With r²SCAN, we obtain for Na2AuBi (P63/mmc) a heat of formation of -0.41 eV/atom.

With r²SCAN, we obtain for orthorhombic RbNbMoO6 (No. 46) (remark: without LO-TO splitting) a highest optical phonon frequency at Γ of 928 cm-1.

Calculations on hexagonal NaSrBrCl2 (No. 186) with r²SCAN yield a heat of formation of -2.37 eV/atom.

Calculations on orthorhombic Mg3Hg4Sn (No. 47) with PET-OMAD, harmonic (on a structure that the potential relaxed and DFT didn't) yield a minimum optical mode frequency at Γ from a machine-learning force field (MLFF, imaginary modes negative) of -20 cm-1, a maximum phonon frequency at Γ from a machine-learned interatomic potential (no NAC) of 194 cm-1, a lowest cell-doubling zone-boundary phonon frequency (MLIP, imaginary modes shown as negative) of -30 cm-1, a wavenumber of the largest imaginary mode from a machine-learned force field (written as negative, 0 if absent) of -30 cm-1 and a maximum phonon frequency (machine-learning potential) of 250 cm-1.

Calculations on Ni3GaAl3Si2 (I-4m2) with GGA-PBE yield a heat of formation of -0.47 eV/atom.

Calculations on tetragonal NaDyPb2 (No. 123) with PBEsol, harmonic yield a lowest zone-centre optic phonon wavenumber calculated with PBEsol (negative when imaginary) of 45 cm-1, a highest Γ-point phonon frequency without LO-TO splitting (PBEsol) of 143 cm-1, a lowest cell-doubling zone-boundary phonon frequency from PBEsol (imaginary frequencies given as negative) of 15 cm-1, a PBEsol minimum phonon frequency ω_min (negative if imaginary, otherwise set to 0) of 0 cm-1, a maximum phonon frequency (PBEsol) of 162 cm-1 and a centroid of the PBEsol phonon density of states of 81 cm-1.

With r²SCAN, we obtain for orthorhombic stannous sulfide (No. 40) an electron density-of-states effective mass of 0.38 mₑ, an electron effective mass in the lightest direction of 0.09 mₑ, a maximum directional electron effective mass of 0.88 mₑ, a vertical energy gap from the conduction band edge to the next band up of 3.24 eV, a m*_DOS,h of 0.34 mₑ and a smallest principal effective mass of holes of 0.08 mₑ. When SnS (orthorhombic, Pnma) is measured, the electron mass is 0.45 m_e (density-of-states) and the hole mass is 0.95 m_e (density-of-states).

With r2SCAN+rVV10, we obtain for orthorhombic NbNS (No. 59) a crystallographic density Dx of 4.45 g/cc and an E_coh of 5.94 eV/atom.

With optB86b-vdW, we obtain for monoclinic RbAuCl3 (No. 12) a heat of formation of -1.19 eV/atom.

With r²SCAN, we obtain for PuNi3-type ThFe3 an rms Fermi velocity of 2.44 10⁵ m/s and an ωp↑² − ωp↓² (↑ majority spin, ↓ minority spin) of 1.4 eV².

With r²SCAN, we obtain for half-Heusler ZrPdSn an incompressibility of 129 GPa.

Calculations on orthorhombic SbAsO3 (No. 61) with HSE06+D3 yield a total magnetic moment per atom of 0.00 μB/atom.